DFT results

1. CuSnZnO3 (space group P4mm): rev-vdW-DF2 density 5.422 g/cm³, mean distance to the nearest neighbour 2.025 Å, lattice constant a 3.878 Å, lattice constant c 12.04 Å, mean distance from the Cu site to its 4 nearest neighbours 1.964 Å